PW6B95-D3(BJ)//ωB97X-D3(BJ) run on intermediate in the gas-phase exchange of ligands between RhF6 and Al(C2H5)3 to give Rh(C2H5)F5 and Al(C2H5)2F, quartet, whose only reacting bonds are the old Rh-F and the new Al-F, off the path (remark: not checked against measurements) finished: enthalpy at 298 K relative to the separated reactants = -594.4 kJ/mol
r2SCAN run on a-GaZnO (Ga:Zn = 1:5), O atom (bonded to 4 Zn; 3.78 Å from the defect) (the lower in shift of 2 such) at interstitial H (charge -1; as a hydroxyl; nearest metals Zn at 2.3 Å, Zn at 2.4 Å, Zn at 2.6 Å, Ga at 2.6 Å and Zn at 2.6 Å) (remark: not checked against measurements; a learned potential made the glass; metals trap two of the electrons, and in HSE06 such forms are almost never as stable as charge +1; includes a lasting rearrangement of the glass; without the cell's charged background, about 0.2 eV higher per unit of positive charge; with the core hole its sign may differ) finished: initial-state O 1s binding-energy shift (relative to its element's mean in the defect-free film) = -0.40 eV, initial-state O 1s binding-energy shift (relative to the same atom without the defect) = -0.29 eV